{"compound": "Sc(Me-amd)Cp2 adsorbed on Al/Sc-terminated Al3Sc(111) precovered with 6.9 H per nm²", "system": "2.03 nm² cell, Me-amd: N,N'-dimethylacetamidinate", "method": "rev-vdW-DF2", "remark": "the search may have missed a lower arrangement of the layer", "shortest bond from adsorbate C to surface Sc [Å]": 2.68, "longest Sc-N bond length within the adsorbate [Å]": 2.18, "longest C-N bond length within the adsorbate [Å]": 1.44, "longest Sc-C bond length within the adsorbate [Å]": 2.59, "longest C-C bond length within the adsorbate [Å]": 1.50}